Within LAK + Landauer transport, the Σ65 (740)[001] symmetric tilt grain boundary in fcc Rh (remark: the same calculation in r2SCAN missed its lab check) is found to have a specific resistance of 0.353 fΩ m², a mean electron reflection probability of 45.6 % and a Landauer conductance per area of 1.291 ×10¹⁵ S/m².

Within scalar-relativistic CCSD(T), an isolated neutral Zn–Ge atom pair (lowest state found, referenced to the free atoms) (remark: not checked against measurements) is found to have an interaction energy (2.2 Å apart) of -0.430 eV.

a shorted capacitor of polar (Pca21) Hf0.5Zr0.5O2 (001) between Ta(001) electrodes (8 cation planes thick, ordered alloy, bcc Ta strained to fit the film, abrupt single-domain model, polarization counted from cubic fluorite) was studied in spin-polarized r2SCAN+rVV10 on geometries relaxed without spin (remark: the same calculation in HSE06 missed its lab check), where its electron barrier (interface that the polarization points away from) equals 1.39 eV, its electron barrier (interface that the polarization points toward) equals 1.03 eV, its hole barrier (interface that the polarization points away from) equals 3.21 eV and its hole barrier (interface that the polarization points toward) equals 3.57 eV.

Within optB88-vdW//rev-vdW-DF2, the CH3CCH/Ru(0001) adsorption system (remark: the same calculation in rev-vdW-DF2 missed its lab check on binding energies) is found to have a harmonic free energy of adsorption at 10 Pa (200 °C) of -1.66 eV, a harmonic free energy of adsorption at 10 Pa (300 °C) of -1.40 eV and a harmonic free energy of adsorption at 10 Pa (400 °C) of -1.14 eV.